We ran G0W0@r2SCAN (with r2SCAN's spin-orbit coupling added) on Sr8As5I [I-4] and found that its calculated direct QP gap (G₀W₀+SOC) is 2.39 eV and its calculated energy of the minimum direct gap above Eg in G₀W₀ with SO coupling is 0.00 eV.
When MgAg2GeS4 [I-4] is calculated with G0W0@r2SCAN (with r2SCAN's spin-orbit coupling added), the calculated direct QP gap (G₀W₀+SOC) is 2.65 eV and the calculated energy of the minimum direct gap above Eg in G₀W₀ with SO coupling is 0.00 eV.